Computed values

- Cu$_{3}$Y$_{2}$CaSi$_{3}$ in No. 156: r2SCAN ΔH$_{f}$ -0.64 eV atom⁻¹
- V$_{2}$Si in No. 97: r2SCAN ΔH$_{f}$ -0.45 eV atom⁻¹
- Cu$_{2}$LiI$_{3}$ in No. 44: r²SCAN+rVV10 ΔH$_{f}$ -0.55 eV atom⁻¹
- YLuO$_{2}$Cl$_{2}$ in No. 99: r2SCAN ΔH$_{f}$ -3.37 eV atom⁻¹
- BiHf$_{2}$Th in No. 63: r2SCAN ΔH$_{f}$ -0.36 eV atom⁻¹
- HfTb$_{2}$N$_{2}$S$_{2}$ in No. 10: r2SCAN ΔH$_{f}$ -2.12 eV atom⁻¹
- InSiS3 in C2/m: HSE06+D3 ΔH$_{f}$ -0.71 eV atom⁻¹
- Zr2Tl2N in P-3m1: r²SCAN+rVV10 ΔH$_{f}$ -0.79 eV atom⁻¹
- cadmium dichloride (CdCl$_{2}$) in No. 141: r²SCAN+D4 ΔH$_{f}$ -1.37 eV atom⁻¹; vs lab value: CdCl2 (C19, R-3m): formation enthalpy = -391.5 kJ/mol (298.15 K)
- BaTiO3 in Cmcm: r²SCAN+rVV10 ΔH$_{f}$ -3.39 eV atom⁻¹; vs lab value: BaTiO3 (P4mm): formation enthalpy = -1659.8 kJ/mol, or -3.4405 eV/atom (298 K)
- Be$_{2}$Ta$_{6}$B$_{10}$H in No. 189, NM calculation: r2SCAN ΔH$_{f}$ -0.60 eV atom⁻¹
- Li2ZnHfO4 in P2/c: r2SCAN ΔH$_{f}$ -2.62 eV atom⁻¹
- BiLa$_{2}$I$_{2}$ in No. 166: rev-vdW-DF2 ΔH$_{f}$ -1.32 eV atom⁻¹
- CdSrF$_{4}$ in No. 123: r2SCAN ΔH$_{f}$ -3.34 eV atom⁻¹
- BeRb$_{2}$S$_{2}$ in No. 72: r²SCAN+rVV10 ΔH$_{f}$ -1.32 eV atom⁻¹
- InSnO2(BO3) in Cmc21: r2SCAN ΔH$_{f}$ -1.97 eV atom⁻¹
- PdLi$_{2}$H$_{2}$ in No. 139: r2SCAN ΔH$_{f}$ -0.46 eV atom⁻¹
- neodymium magnesium titanate (Nd$_{2}$MgTiO$_{6}$) in No. 11: r2SCAN ΔH$_{f}$ -3.50 eV atom⁻¹
- inverse perovskite InCe$_{3}$N: PBE ΔH$_{f}$ -0.82 eV atom⁻¹
- Sn$_{2}$ZrS$_{6}$ in No. 162: r²SCAN+rVV10 ΔH$_{f}$ -0.87 eV atom⁻¹
- Ga$_{4}$Cr in No. 229: r²SCAN+rVV10 ΔH$_{f}$ -0.10 eV atom⁻¹
- NbTiSi$_{3}$Sb in No. 59: r2SCAN ΔH$_{f}$ -0.50 eV atom⁻¹
- zirconium(I) chloride (ZrCl) in No. 166: r²SCAN+rVV10 ΔH$_{f}$ -1.59 eV atom⁻¹; vs lab value: formation enthalpy = -63 kcal/mol (single crystal, 298.15 K)
- Rb$_{3}$SbTe$_{4}$ in No. 1: r²SCAN+rVV10 ΔH$_{f}$ -0.78 eV atom⁻¹